Computed values

compound	symmetry	case	method	remark	surface energy [J/m²]
orthorhombic Hf1 N4 W2	Pnnm	(011) surface plane	r2SCAN meta-GGA	-	2.60
cubic B6 O13 Zn4	I-43m	(321) surface plane	r2SCAN meta-GGA	may be polar	1.48